| Formula | Symmetry | System | Functional | Remark | Result |
|---|---|---|---|---|---|
| (10-10)-oriented D019 Ni3Sn surface | - | - | RPBE | - | O adsorption energy (RPBE) 0.81 eV; *OH adsorption energy ΔE from RPBE 0.32 eV; O adsorption energy minus OH adsorption energy (RPBE) 0.50 eV |
| (010)-oriented orthorhombic Ruddlesden–Popper La4Ni3O10 surface | Cmce, orthorhombic | - | RPBE | - | O adsorption energy (RPBE) 2.26 eV |
| (111)-oriented cubic Ni7Ge surface | Fm-3m, cubic | - | RPBE | - | O adsorption energy (RPBE) 0.24 eV |
| (001)-oriented tetragonal Mn2Co5Ir13 surface | P4/mmm, tetragonal | - | RPBE | - | O adsorption energy (RPBE) -0.15 eV; N adsorption energy (RPBE) -0.55 eV; RPBE adsorption energy difference E_ads(N) − E_ads(O) -0.40 eV |
| (11-20)-oriented rhombohedral Cu31Zn6Ga14 surface | R3m, rhombohedral | - | RPBE | relaxed again to a volume 8% larger than its try's | O adsorption energy (RPBE) 0.35 eV; *CO adsorption energy ΔE from RPBE -0.73 eV; O adsorption energy minus CO adsorption energy (RPBE) 1.08 eV |
| tetragonal Mo3Be2 | P4/mbm, tetragonal | slab: large | RPBE | −1.86 eV and −2.20 eV on other faces | O adsorption energy (RPBE) -2.26 eV |
| (201)-oriented tetragonal LaPd6Sn surface | P4/mmm, tetragonal | - | RPBE | - | O adsorption energy (RPBE) 0.34 eV; *CO adsorption energy ΔE from RPBE -1.34 eV; O adsorption energy minus CO adsorption energy (RPBE) 1.68 eV |
| (11-2)-oriented monoclinic Ni7Pd3 surface | C2/m, monoclinic | - | RPBE | - | O adsorption energy (RPBE) 0.23 eV; *CO adsorption energy ΔE from RPBE -1.55 eV; O adsorption energy minus CO adsorption energy (RPBE) 1.78 eV |